I on the P site in GaP was studied in HSE (remark: a charge may not be stable), where its (+2/+1) charge transition level above the VBM equals 1.75 eV, its (+2/+1) charge transition level below the CBM equals 0.51 eV, its (+1/0) charge transition level above the VBM equals 1.80 eV and its (+1/0) charge transition level below the CBM equals 0.46 eV.

Within RPBE//rev-vdW-DF2, the N(CH3)2 dissociation step Al(N(CH3)2)3* → Al(N(CH3)2)2* + N(CH3)2* on Al/Ni-terminated NiAl(110), Cl precoverage 6.1 nm⁻² (surface cell area 1.64 nm²) (remark: the layer rearranges into a higher form than its reference, and a lower one may exist; the search may have missed a lower arrangement of the layer) is found to have an ETS relative to the gas-phase reactant of 1.00 eV and a ΔEa,app (covered − clean), with gas-phase reference states of 1.11 eV.

gaseous Te(NEt2)(OH) (name: (diethylamido)(hydroxo)tellurium) was studied in PBE0-D3(BJ)//ωB97X-D3(BJ) (remark: not checked against measurements), where its vertical ionization potential equals 7.91 eV, its EA (adiabatic) equals 0.71 eV and its E(neutral) − E(anion) at the anion's equilibrium geometry equals 2.08 eV.

H_i in amorphous SnO2 (156-atom model no. 1) was studied in DD-PBE0 (remark: a learned potential made the glass; the activation energy is too high, to judge by measurements on In-Ga-Zn oxides), where its macroscopic migration barrier, highest saddle on the easiest long-range path minus deepest-site energy, q = +1 equals 1.38 eV.

A C atom (bonded to 3 H and N; one of 2 alike) of intact adsorbed SiMe3(NMe2) on bare Si0.5Ge0.5(100) slab with surface dimers buckled in a p(2 × 2) pattern (coverage 0.82 × 10¹⁴ cm⁻²) was studied in r2SCAN ΔSCF on r2SCAN+rVV10 geometries (remark: its lab check passed, but had no case like this; one random arrangement of the alloy), where its C 1s core ionization energy (relative to the vacuum level of the surface with no adsorbate, calibrated using one experimental peak) equals 291.05 eV.

H interstitial in an amorphous In-La mixed oxide (In:La = 5:1 by moles of metal) was studied in HISS (remark: a learned potential made the glass; leaves out levels buried in the valence band), where its inter-site standard deviation of the occupied Kohn-Sham eigenvalue of H, charge -1 equals 0.32 eV.

Within r²SCAN, a free-standing 2.92 nm thick (110) film of PtAl2 (Fm-3m) (14 atomic layers, 300 K, current along [001]) (remark: not checked against measurements) is found to have a Sharvin conductance per unit width of 25.9 G₀/nm, a specific ballistic conductance Gb/A of 0.686 ×10¹⁵ S/m², an area-normalized ballistic conductance relative to bulk of 0.745 and a σ/σ_bulk (same constant τ) of 0.545.

Within r2SCAN on HSE06 geometries, a Be–Be defect pair (Be_B–Be_B) in cubic BN (charge -1, spin 1/2, about C2v symmetry, nucleus: N with 4 B at 1.56 to 1.58 Å, 5.11 Å from the atom with the most spin, mean of 2 alike) is found to have a ¹⁴N quadrupole coupling constant e²qQ/h of 0.08 MHz and a Voronoi atomic spin population ρ of 0.020 electrons.

Within r2SCAN+rVV10//rev-vdW-DF2, the dissociation of adsorbed TaF into adsorbed Ta and F on the Al-terminated Al3Ta(110) surface precovered with 9.3 C per nm² (surface cell area 1.4 nm²) (remark: the same calculation in rev-vdW-DF2 missed its lab check on clean surfaces' barriers; the surface itself rearranges; the layer rearranges into a lower form than its reference; the layer has a lower arrangement that the search missed; the barrier may be too high, as the path starts above the reactants' lowest state; the saddle has no imaginary mode on a rigid slab; counts from the reactant's rearranged layer; the top may be too high, as its layer is in a higher form than the reactant's; the search may have missed a lower arrangement of the layer; may include a further rebuilding of the surface; the barrier may be too low, as DFT didn't follow the whole path) is found to have an activation energy of the reverse reaction from the separately adsorbed products of 2.90 eV.

gaseous NiMe(tmeda) (name: methyl(tetramethylethylenediamine)nickel) was studied in ωB97M-V//ωB97X-D3(BJ) (remark: not checked against measurements), where its IP_ad equals 5.35 eV.

Within r²SCAN, an O atom (bonded to 2 Ga and 1 Zn; 3.33 Å from the defect) at interstitial H (charge +1; as a hydroxyl; nearest metals Zn at 2.5 Å, Ga at 2.7 Å, In at 2.8 Å, Zn at 3.0 Å and Zn at 3.1 Å) in amorphous mixed oxide of indium, gallium and zinc in the atomic proportions 1:3:6 (remark: such values missed their lab check; a learned potential made the glass) is found to have an electric quadrupole coupling constant C_Q of the O-17 nucleus of 4.84 MHz and an electric field gradient asymmetry parameter of 0.62.

Within HSE, Fe on Ga's site next to Ge on Ga's site in beta-Ga2O3 (C2/m) (charge 0, spin 2, on the Ga site with 4 O at a mean 1.84 Å and the Ga site with 6 O at a mean 2.00 Å, about C1 symmetry, nucleus: O with 3 Ga at 1.84 to 2.02 Å and 1 Fe at 2.19 Å, 2.19 Å from the atom with the most spin) is found to have an isotropic hyperfine parameter a for ¹⁷O of -9.86 MHz, an anisotropic ¹⁷O hyperfine coupling constant b (A∥ = a + 2b) of -1.89 MHz, a Voronoi atomic spin population ρ of 0.035 electrons, a PAW-sphere s spin population of the atom of 0.004 electrons and a p contribution to the site's PAW-sphere spin magnetisation of 0.023 electrons.